Task: estimate the r2SCAN result for a Zn atom (bonded to 5 O; to 4 O without the defect; 3.56 Å from the defect) at interstitial H (charge -1; as H on metal; nearest metals Zn at 1.6 Å, Zn at 1.7 Å, Ga at 3.3 Å, Zn at 3.4 Å and Zn at 3.5 Å) in amorphous Ga-Zn oxide (Ga:Zn = 1:5) (remark: such values missed their lab check; a learned potential made the glass; usually not the lowest form at this charge; includes a lasting rearrangement of the glass).
Answer: ⁶⁷Zn NQCC (C_Q) 15.6 MHz and quadrupole asymmetry parameter η 0.82

Task: estimate the LAK on r2SCAN geometries result for a Zn atom (bonded to 4 O; 3.04 Å from the defect) at interstitial H (charge -1; as H on metal; nearest metals In at 1.8 Å, Zn at 2.4 Å, Zn at 2.5 Å, In at 2.8 Å and Zn at 3.0 Å) in a-InGaZnO (In:Ga:Zn = 2:1:3) (remark: such values missed their lab check; a learned potential made the glass; usually not the lowest form at this charge).
Answer: ⁶⁷Zn NQCC (C_Q) -26.2 MHz

Task: estimate the r2SCAN result for a Zn atom (bonded to 5 O; 3.80 Å from the defect) at interstitial H (charge -1; as a hydroxyl; nearest metals Zn at 2.4 Å, Zn at 2.4 Å, Zn at 2.4 Å, Zn at 2.7 Å and Ga at 2.9 Å) in amorphous Ga-Zn mixed oxide with a molar Ga-to-Zn ratio of 1:2 (remark: such values missed their lab check; a learned potential made the glass; it may ionize in a larger cell; metals trap two of the electrons, and in HSE06 such forms are almost never as stable as charge +1; includes a lasting rearrangement of the glass).
Answer: ⁶⁷Zn NQCC (C_Q) 13.7 MHz and quadrupole asymmetry parameter η 0.31

Q: What does HSE06 on r2SCAN geometries give for a Zn atom (bonded to 4 O; 2.61 Å from the defect) at an O vacancy holding two H (charge +2; as one H on metal and a hydroxyl; the missing O was bonded to 2 In and 2 Zn; nearest metals Zn at 1.8 Å, In at 2.4 Å, In at 2.4 Å, Zn at 2.8 Å and Zn at 3.6 Å) in amorphous In-Zn mixed oxide with a molar In-to-Zn ratio of 1:5 (remark: such values missed their lab check; a learned potential made the glass)?
A: The ⁶⁷Zn NQCC (C_Q) is -23.4 MHz.

Q: What does HSE06 on r2SCAN geometries give for a Zn atom (bonded to 5 O; 2.87 Å from the defect) at an O vacancy with one H 4.1 Å away (charge +1; as H on metal; the missing O was bonded to 4 In; the metals nearest to the vacant site are In at 2.2 Å, In at 2.3 Å, In at 2.5 Å, In at 2.7 Å and Zn at 2.9 Å) in amorphous In-Zn mixed oxide with a molar In-to-Zn ratio of 5:1 (remark: such values missed their lab check; a learned potential made the glass; the sign means little, as η is near 1)?
A: The ⁶⁷Zn NQCC (C_Q) is 25.1 MHz.

Task: estimate the r2SCAN result for a Zn atom (bonded to 6 O; to 5 O without the defect; 2.54 Å from the defect) at interstitial H (charge -1; as a hydroxyl; nearest metals Zn at 2.5 Å, Zn at 2.5 Å, Zn at 2.7 Å, Ga at 2.8 Å and In at 3.1 Å) in a-InGaZnO (In:Ga:Zn = 1:1:2) (remark: such values missed their lab check; a learned potential made the glass; it may ionize in a larger cell; metals trap two of the electrons, and in HSE06 such forms are almost never as stable as charge +1; includes a lasting rearrangement of the glass).
Answer: ⁶⁷Zn NQCC (C_Q) -14.0 MHz and quadrupole asymmetry parameter η 0.87

Task: estimate the r2SCAN result for a Zn atom (bonded to 4 O; 3.92 Å from the defect) at interstitial H (charge -1; as a hydroxyl; nearest metals Zn at 2.3 Å, Ga at 2.5 Å, Ga at 3.1 Å, Zn at 3.4 Å and Ga at 3.4 Å) in amorphous Ga-Zn oxide (Ga:Zn = 2:1) (remark: such values missed their lab check; a learned potential made the glass; metals trap two of the electrons).
Answer: ⁶⁷Zn NQCC (C_Q) 11.6 MHz and quadrupole asymmetry parameter η 0.69

Q: What does HSE06 on r2SCAN geometries give for a Zn atom (bonded to 4 O at 1.92 to 1.98 Å) in amorphous In-Zn oxide (In:Zn = 2:1) (defect-free, quenched sample 6) (remark: such values missed their lab check; a learned potential made the glass)?
A: The ⁶⁷Zn NQCC (C_Q) is -13.5 MHz.

Q: What does HSE06 on r2SCAN geometries give for a Zn atom (bonded to 5 O; to 4 O without the defect; 3.37 Å from the defect) at an O vacancy holding two H (charge 0; as two H on metals; the missing O was bonded to 3 In and 1 Ga; nearest metals Ga at 1.8 Å, In at 2.3 Å, In at 2.4 Å, In at 2.5 Å and In at 3.6 Å) in amorphous In-Ga-Zn oxide (In:Ga:Zn = 10:1:1) (remark: such values missed their lab check; a learned potential made the glass; includes a lasting rearrangement of the glass)?
A: The ⁶⁷Zn NQCC (C_Q) is 12.7 MHz.

Task: estimate the LAK on r2SCAN geometries result for a Zn atom (bonded to 4 O; 3.15 Å from the defect) at an O vacancy holding one H (charge +1; as H on metal; the missing O was bonded to 2 Ga and 2 Zn; nearest metals Ga at 1.8 Å, Ga at 2.1 Å, Zn at 2.4 Å, Zn at 2.4 Å and Zn at 3.5 Å) in amorphous Ga-Zn oxide (Ga:Zn = 1:1) (remark: such values missed their lab check; a learned potential made the glass).
Answer: ⁶⁷Zn NQCC (C_Q) 22.6 MHz

Q: What does LAK on r2SCAN geometries give for a Zn atom (bonded to 5 O; 3.65 Å from the defect) at interstitial H (charge -1; as H on metal; nearest metals Zn at 1.7 Å, Zn at 1.8 Å, Zn at 2.9 Å, Zn at 2.9 Å and In at 3.1 Å) in a-InGaZnO (In:Ga:Zn = 5:1:6) (remark: such values missed their lab check; a learned potential made the glass; usually not the lowest form at this charge; the sign means little, as η is near 1)?
A: The ⁶⁷Zn NQCC (C_Q) is 22.8 MHz.

Q: What does LAK on r2SCAN geometries give for a Zn atom (bonded to 4 O and 1 H; to 4 O without the defect; 1.88 Å from the defect) at an O vacancy with one H 3.9 Å away (charge -1; as H on metal; the missing O was bonded to 1 In and 3 Zn; the metals nearest to the vacant site are Zn at 1.5 Å, Zn at 1.7 Å, Zn at 1.8 Å, Zn at 2.6 Å and Zn at 2.9 Å) in amorphous In-Zn oxide (In:Zn = 1:3) (remark: such values missed their lab check; a learned potential made the glass; metals trap two of the electrons, and in HSE06 such forms are almost never as stable as charge +1)?
A: The ⁶⁷Zn NQCC (C_Q) is -18.0 MHz.

Task: estimate the LAK on r2SCAN geometries result for a Zn atom (bonded to 5 O; to 4 O without the defect; 3.01 Å from the defect) at interstitial H (charge -1; as a hydroxyl; nearest metals Zn at 2.4 Å, Ga at 2.4 Å, Zn at 2.5 Å, Zn at 2.6 Å and Ga at 2.6 Å) in amorphous In-Ga-Zn oxide (In:Ga:Zn = 1:3:6) (remark: such values missed their lab check; a learned potential made the glass; metals trap two of the electrons, and in HSE06 such forms are almost never as stable as charge +1; includes a lasting rearrangement of the glass).
Answer: ⁶⁷Zn NQCC (C_Q) -8.1 MHz

Task: estimate the LAK on r2SCAN geometries result for a Zn atom (bonded to 3 O and 1 H; to 4 O without the defect; 1.91 Å from the defect) at an O vacancy holding one H (charge -1; as H on metal; the missing O was bonded to 1 In, 1 Ga and 1 Zn; nearest metals In at 1.6 Å, Zn at 1.9 Å, Ga at 2.1 Å, Ga at 3.1 Å and Ga at 3.3 Å) in amorphous In-Ga-Zn oxide (In:Ga:Zn = 1:2:1) (remark: such values missed their lab check; a learned potential made the glass; it may ionize in a larger cell; metals trap two of the electrons, and in HSE06 such forms are almost never as stable as charge +1; includes a lasting rearrangement of the glass).
Answer: ⁶⁷Zn NQCC (C_Q) 14.8 MHz

Q: What does HSE06 on r2SCAN geometries give for a Zn atom (bonded to 4 O; 3.49 Å from the defect) at an O vacancy holding one H (charge -1; as H on metal; the missing O was bonded to 3 In; nearest metals In at 1.7 Å, In at 1.7 Å, In at 2.2 Å, Zn at 3.1 Å and Zn at 3.3 Å) in amorphous InGaZnO4 of low density (4.75 g/cm³) (remark: such values missed their lab check; a learned potential made the glass; it may ionize in a larger cell; metals trap two of the electrons, and in HSE06 such forms are almost never as stable as charge +1)?
A: The ⁶⁷Zn NQCC (C_Q) is -43.0 MHz.

Task: estimate the LAK on r2SCAN geometries result for a Zn atom (bonded to 4 O; 2.50 Å from the defect) at interstitial H (charge -1; as a hydroxyl; nearest metals In at 2.2 Å, Zn at 2.3 Å, Zn at 2.3 Å, Zn at 2.5 Å and Zn at 2.8 Å) in amorphous In-Zn mixed oxide with a molar In-to-Zn ratio of 1:1 (remark: such values missed their lab check; a learned potential made the glass; it may ionize in a larger cell; metals trap two of the electrons, and in HSE06 such forms are almost never as stable as charge +1).
Answer: ⁶⁷Zn NQCC (C_Q) -18.4 MHz